Formula & Space group & System & Method & Result \\
\hline
VTe$_5$ & - & Br atom occupying a Te lattice site (Br$_{\mathrm{Te}}$) (6-fold site) in a sheet, 1 in 30 & DFT (PBEsol) & electronic DOS in a window of about ±0.4 eV centered on the Fermi energy 0.424 states/eV per atom; degree of spin polarisation around E$_F$ 42.30 %; total spin magnetic moment of the cell 5.918 μ_B; maximum site-projected spin moment 1.195 μ_B \\
Sn$_2$NiLa$_6$ & Fm-3m & - & r2SCAN+rVV10+SOC & electronic DOS in a window of about ±0.4 eV centered on the Fermi energy 0.996 states/eV per atom \\
CdY$_2$Ge$_2$ & P4/mbm & Ga atom occupying a Ge lattice site (Ga$_{\mathrm{Ge}}$), 1 in 12 & DFT (r2SCAN) & electronic DOS in a window of about ±0.4 eV centered on the Fermi energy 0.309 states/eV per atom \\
Sr$_8$Sb$_5$Te & I-4 & neutral vacancy on the Sb sublattice (V$_{\mathrm{Sb}}$) (site 2 of 2), 28-atom cell & DFT (r2SCAN) & electronic DOS in a window of about ±0.4 eV centered on the Fermi energy 0.102 states/eV per atom \\
CoRhRu & P3m1 & neutral Ru-on-Co antisite defect (Ru$_{\mathrm{Co}}$), 27-atom cell & DFT (r2SCAN) & electronic DOS in a window of about ±0.4 eV centered on the Fermi energy 1.128 states/eV per atom; degree of spin polarisation around E$_F$ -11.76 %; maximum site-projected spin moment 1.995 μ_B \\
antiperovskite PbYb$_3$O & - & - & OFR2 & electronic DOS in a window of about ±0.4 eV centered on the Fermi energy 0.042 states/eV per atom \\
CrRu3 & Imm2 & neutral Ru-on-Cr antisite, 36-atom cell & r2SCAN+rVV10 & electronic DOS in a window of about ±0.4 eV centered on the Fermi energy 0.911 states/eV per atom \\
SnGe$_8$C & Cm & neutral native Ge interstitial (Ge$_{\mathrm{i}}$), 30-atom cell & DFT (PBEsol) & electronic DOS in a window of about ±0.4 eV centered on the Fermi energy 0.207 states/eV per atom \\